Calculated properties

compound & symmetry & case & method & avg. mh* at the HSE06 level [mₑ] \\
\hline
orthorhombic SrS3 & #51 & carriers: holes & HSE06 with spin-orbit coupling where it matters, averaged at 300 K, over all directions & 0.66 \\